First-principles data

Within MACE-MPA-0 (machine-learned potential), tetragonal PdPt4Fe (space group P4/mmm) is found to have a shear modulus (VRH average) of 74.10 GPa, a VRH Young's modulus of 200.7 GPa, an elastic constant C11 of 371.7 GPa, an elastic constant C12 of 126.3 GPa, an elastic constant C13 of 191.4 GPa and an elastic constant C33 of 308.1 GPa. Within PET-OMat-S (machine-learned potential), hexagonal Al3PdMg3Ge2 (space group P-62m) is found to have a shear modulus (VRH average) of 32.26 GPa, a VRH Young's modulus of 84.42 GPa, an elastic constant C11 of 118.4 GPa, an elastic constant C12 of 58.14 GPa, an elastic constant C13 of 47.92 GPa and an elastic constant C33 of 116.4 GPa. Within MACE-MPA-0 (machine-learned potential), Ca4AsP7 (space group Cm) is found to have a shear modulus (VRH average) of 27.05 GPa, a VRH Young's modulus of 68.00 GPa, a highest Gamma-point phonon wavenumber of the calculated cell of 304.9 cm⁻¹, a Poisson's ratio (Voigt–Reuss–Hill average) of 0.257, a polycrystalline P-wave velocity of 5.252 km s⁻¹ and a S-wave velocity of the polycrystalline material of 3.005 km s⁻¹. Within PET-OMAD-S (machine-learned potential), KRb2Tl3I6 (space group C2/m) is found to have a shear modulus (VRH average) of 5.99 GPa, a VRH Young's modulus of 15.89 GPa, a highest Gamma-point phonon wavenumber of the calculated cell of 98.81 cm⁻¹, a mixing energy relative to RbTlI2 and KTlI2 in the R-3m structure of 0.594 meV/atom, a Poisson's ratio (Voigt–Reuss–Hill average) of 0.327 and a polycrystalline P-wave velocity of 2.149 km s⁻¹. InNiO3 (space group R3c) was studied in PBEsol, where its shear modulus (VRH average) equals 67.18 GPa, its VRH Young's modulus equals 178.8 GPa, its elastic constant C11 equals 317.3 GPa, its elastic constant C12 equals 171.1 GPa, its elastic constant C13 equals 123.6 GPa and its elastic constant C33 equals 193.0 GPa. triclinic RaI3Br (space group P1) was studied in PET-MAD-S 1.6 (machine-learned potential), where its shear modulus (VRH average) equals 5.79 GPa, its VRH Young's modulus equals 14.55 GPa, its highest Gamma-point phonon wavenumber of the calculated cell equals 151.9 cm⁻¹, its Poisson's ratio (Voigt–Reuss–Hill average) equals 0.256, its polycrystalline P-wave velocity equals 1.831 km s⁻¹ and its S-wave velocity of the polycrystalline material equals 1.049 km s⁻¹. tetragonal NaKH2 (space group P4/mmm) was studied in PBEsol, where its shear modulus (VRH average) equals 14.06 GPa, its VRH Young's modulus equals 33.68 GPa, its mixing energy relative to KH and NaH in the Fm-3m structure equals 50.55 meV/atom, its Poisson's ratio (Voigt–Reuss–Hill average) equals 0.198, its polycrystalline P-wave velocity equals 5.043 km s⁻¹ and its S-wave velocity of the polycrystalline material equals 3.095 km s⁻¹. Within PBEsol, rhombohedral In2Cd2O5 (space group R3m) is found to have a shear modulus (VRH average) of 26.66 GPa, a VRH Young's modulus of 74.91 GPa, an elastic constant C11 of 176.0 GPa, an elastic constant C12 of 133.6 GPa, an elastic constant C13 of 92.76 GPa and an elastic constant C33 of 194.9 GPa. tetragonal Pt4Rh4W (space group I4/mmm) was studied in MACE-MPA-0 (machine-learned potential), where its shear modulus (VRH average) equals 118.2 GPa, its VRH Young's modulus equals 308.5 GPa, its elastic constant C11 equals 427.9 GPa, its elastic constant C12 equals 156.6 GPa, its elastic constant C13 equals 208.0 GPa and its elastic constant C33 equals 373.2 GPa. tetragonal Al5FeRu4 (space group P4/mmm) was studied in MACE-MPA-0 (machine-learned potential), where its shear modulus (VRH average) equals 108.8 GPa, its VRH Young's modulus equals 264.6 GPa, its elastic constant C11 equals 282.5 GPa, its elastic constant C12 equals 80.67 GPa, its elastic constant C13 equals 92.95 GPa and its elastic constant C33 equals 304.4 GPa. Within PBEsol, CuGaSeTe (space group I212121) is found to have a shear modulus (VRH average) of 27.61 GPa, a VRH Young's modulus of 72.30 GPa, a Poisson's ratio (Voigt–Reuss–Hill average) of 0.309, a polycrystalline P-wave velocity of 4.142 km s⁻¹, a S-wave velocity of the polycrystalline material of 2.176 km s⁻¹ and a Debye temperature ΘD from the average sound velocity of 250.5 K. Within PET-OMat-S (machine-learned potential), CaAuInGa (space group Cmc21) is found to have a shear modulus (VRH average) of 26.18 GPa, a VRH Young's modulus of 67.95 GPa, a Poisson's ratio (Voigt–Reuss–Hill average) of 0.298, a polycrystalline P-wave velocity of 3.414 km s⁻¹, a S-wave velocity of the polycrystalline material of 1.832 km s⁻¹ and a Debye temperature ΘD from the average sound velocity of 215.9 K. Within PBEsol, SnGe2C3Si2 (space group P1) is found to have a shear modulus (VRH average) of 100.2 GPa, a VRH Young's modulus of 243.5 GPa, a highest Gamma-point phonon wavenumber of the calculated cell of 740.8 cm⁻¹, a mixing energy relative to SnGe5Si2 and SnC5Si2 in the I-4 structure of 79.22 meV/atom, a Poisson's ratio (Voigt–Reuss–Hill average) of 0.215 and a Vickers hardness (empirical model) of 15.13 GPa. Within PET-OMat-S (machine-learned potential), monoclinic Pt2Pd3Mn (space group C2) (remark: not the ground state) is found to have a shear modulus (VRH average) of 54.44 GPa, a VRH Young's modulus of 141.9 GPa, a highest Gamma-point phonon wavenumber of the calculated cell of 208.9 cm⁻¹, a mixing energy relative to MnPt5 and MnPd5 in the C2/m structure of -23.77 meV/atom, a Poisson's ratio (Voigt–Reuss–Hill average) of 0.303 and a polycrystalline P-wave velocity of 3.715 km s⁻¹. triclinic BiCd2SbAs2O10 (space group P1) was studied in MACE-MPA-0 (machine-learned potential), where its shear modulus (VRH average) equals 22.82 GPa, its VRH Young's modulus equals 57.74 GPa, its highest Gamma-point phonon wavenumber of the calculated cell equals 789.3 cm⁻¹, its mixing energy relative to CdBiAsO5 and CdSbAsO5 in the P-1 structure equals -1.853 meV/atom, its Poisson's ratio (Voigt–Reuss–Hill average) equals 0.265 and its polycrystalline P-wave velocity equals 3.494 km s⁻¹. monoclinic Sr5N2S2 (space group C2/m) was studied in PET-MAD-S 1.6 (machine-learned potential), where its shear modulus (VRH average) equals 28.72 GPa, its VRH Young's modulus equals 72.98 GPa, its Poisson's ratio (Voigt–Reuss–Hill average) equals 0.271, its polycrystalline P-wave velocity equals 4.857 km s⁻¹, its S-wave velocity of the polycrystalline material equals 2.723 km s⁻¹ and its Debye temperature ΘD from the average sound velocity equals 307.5 K. Within MACE-MPA-0 (machine-learned potential), trigonal Ir2YO6 (space group P-31m) (remark: not the ground state) is found to have a shear modulus (VRH average) of 44.64 GPa, a VRH Young's modulus of 120.3 GPa, an elastic constant C11 of 242.4 GPa, an elastic constant C12 of 135.8 GPa, an elastic constant C13 of 101.5 GPa and an elastic constant C33 of 126.1 GPa. Within PET-OMat-S (machine-learned potential), orthorhombic Mo2V3ZrGe4 (space group Amm2) is found to have a shear modulus (VRH average) of 72.12 GPa, a VRH Young's modulus of 188.3 GPa, a highest Gamma-point phonon wavenumber of the calculated cell of 306.7 cm⁻¹, a mixing energy relative to V2MoGe2 and Zr2MoGe2 in the P4/mbm structure of 36.63 meV/atom, a Poisson's ratio (Voigt–Reuss–Hill average) of 0.305 and a polycrystalline P-wave velocity of 5.764 km s⁻¹. monoclinic SnSc5Te5 (space group C2/m) was studied in SevenNet-l3i5 (machine-learned potential), where its shear modulus (VRH average) equals 21.13 GPa, its VRH Young's modulus equals 54.72 GPa, its Poisson's ratio (Voigt–Reuss–Hill average) equals 0.295, its polycrystalline P-wave velocity equals 3.709 km s⁻¹, its S-wave velocity of the polycrystalline material equals 1.999 km s⁻¹ and its Debye temperature ΘD from the average sound velocity equals 218.7 K. tetragonal ZnCaSrN2 (space group I4mm) was studied in r2SCAN, where its shear modulus (VRH average) equals 41.17 GPa, its VRH Young's modulus equals 105.2 GPa, its elastic constant C11 equals 138.6 GPa, its elastic constant C12 equals 32.26 GPa, its elastic constant C13 equals 43.73 GPa and its elastic constant C33 equals 205.3 GPa. orthorhombic Pt3BaAs (space group Cmcm) was studied in MACE-MPA-0 (machine-learned potential), where its shear modulus (VRH average) equals 31.67 GPa, its VRH Young's modulus equals 86.85 GPa, its Poisson's ratio (Voigt–Reuss–Hill average) equals 0.371, its polycrystalline P-wave velocity equals 3.488 km s⁻¹, its S-wave velocity of the polycrystalline material equals 1.579 km s⁻¹ and its Debye temperature ΘD from the average sound velocity equals 192.6 K. monoclinic SnSiGeSe6 (space group C2) was studied in PET-MAD-S 1.6+D3(BJ) (machine-learned potential), where its shear modulus (VRH average) equals 14.95 GPa, its VRH Young's modulus equals 37.25 GPa, its highest Gamma-point phonon wavenumber of the calculated cell equals 452.4 cm⁻¹, its mixing energy relative to SnGe2Se6 and SnSi2Se6 in the C2/c structure equals -1.124 meV/atom, its Poisson's ratio (Voigt–Reuss–Hill average) equals 0.245 and its polycrystalline P-wave velocity equals 3.080 km s⁻¹. Within PET-MAD-S 1.6 (machine-learned potential), Ga2Al3As4Sb (space group Imm2) is found to have a shear modulus (VRH average) of 37.68 GPa, a VRH Young's modulus of 94.48 GPa, a Poisson's ratio (Voigt–Reuss–Hill average) of 0.254, a Vickers hardness (empirical model) of 5.690 GPa, a polycrystalline P-wave velocity of 5.077 km s⁻¹ and a S-wave velocity of the polycrystalline material of 2.917 km s⁻¹. orthorhombic W4V8Zr4C5N3 (space group Fmm2) was studied in MACE-MPA-0 (machine-learned potential), where its shear modulus (VRH average) equals 97.20 GPa, its VRH Young's modulus equals 251.8 GPa, its highest Gamma-point phonon wavenumber of the calculated cell equals 677.5 cm⁻¹, its mixing energy relative to ZrV2WN2 and ZrV2WC2 in the Pmma structure equals 28.97 meV/atom, its Poisson's ratio (Voigt–Reuss–Hill average) equals 0.295 and its polycrystalline P-wave velocity equals 6.106 km s⁻¹. Within PBEsol, rhombohedral Rh2CoSe3S (space group R-3m) is found to have a shear modulus (VRH average) of 40.33 GPa, a VRH Young's modulus of 110.1 GPa, a highest Gamma-point phonon wavenumber of the calculated cell of 373.6 cm⁻¹, a mixing energy relative to CoRh2S4 and CoRh2Se4 in the Fd-3m structure of 9.117 meV/atom, a Poisson's ratio (Voigt–Reuss–Hill average) of 0.365 and a polycrystalline P-wave velocity of 5.091 km s⁻¹. Within PET-OMAD-S (machine-learned potential), tetragonal Ga3AgAu4Ca2 (space group P-4m2) is found to have a shear modulus (VRH average) of 14.02 GPa, a VRH Young's modulus of 39.77 GPa, an elastic constant C11 of 90.22 GPa, an elastic constant C12 of 65.75 GPa, an elastic constant C13 of 81.51 GPa and an elastic constant C33 of 120.4 GPa. rhombohedral ZrSeHI (space group R3m) was studied in PET-MAD-S 1.6+D3(BJ) (machine-learned potential), where its shear modulus (VRH average) equals 26.18 GPa, its VRH Young's modulus equals 63.97 GPa, its elastic constant C11 equals 140.4 GPa, its elastic constant C12 equals 30.05 GPa, its elastic constant C13 equals 6.44 GPa and its elastic constant C33 equals 42.59 GPa. orthorhombic Mg4Eu2SiGe3 (space group Amm2) was studied in PET-OMat-S (machine-learned potential), where its shear modulus (VRH average) equals 28.99 GPa, its VRH Young's modulus equals 72.77 GPa, its highest Gamma-point phonon wavenumber of the calculated cell equals 321.6 cm⁻¹, its mixing energy relative to EuMg2Ge2 and EuMg2Si2 in the I4/mmm structure equals 1.291 meV/atom, its Poisson's ratio (Voigt–Reuss–Hill average) equals 0.255 and its polycrystalline P-wave velocity equals 4.301 km s⁻¹. trigonal NiPdCo4 (space group P3m1) was studied in EAM (force field), where its shear modulus (VRH average) equals 57.94 GPa, its VRH Young's modulus equals 156.5 GPa, its elastic constant C11 equals 254.6 GPa, its elastic constant C12 equals 152.2 GPa, its elastic constant C13 equals 115.3 GPa and its elastic constant C33 equals 292.4 GPa. Within HSE06, Au3TaS4 (space group P-43m) is found to have a shear modulus (VRH average) of 19.12 GPa, a VRH Young's modulus of 48.54 GPa, an elastic constant C11 of 73.48 GPa, an elastic constant C12 of 15.86 GPa, an elastic constant C44 of 14.45 GPa and a Poisson's ratio (Voigt–Reuss–Hill average) of 0.269. Within MACE-MPA-0 (machine-learned potential), monoclinic Ni2Pt6Nb (space group C2/m) is found to have a shear modulus (VRH average) of 79.90 GPa, a VRH Young's modulus of 216.0 GPa, a Poisson's ratio (Voigt–Reuss–Hill average) of 0.351, a polycrystalline P-wave velocity of 4.517 km s⁻¹, a S-wave velocity of the polycrystalline material of 2.161 km s⁻¹ and a Debye temperature ΘD from the average sound velocity of 294.1 K. Na5RuO4 (space group C2/m) was studied in SevenNet-0 (machine-learned potential), where its shear modulus (VRH average) equals 18.66 GPa, its VRH Young's modulus equals 49.76 GPa, its highest Gamma-point phonon wavenumber of the calculated cell equals 521.3 cm⁻¹, its Poisson's ratio (Voigt–Reuss–Hill average) equals 0.333, its polycrystalline P-wave velocity equals 4.891 km s⁻¹ and its S-wave velocity of the polycrystalline material equals 2.447 km s⁻¹.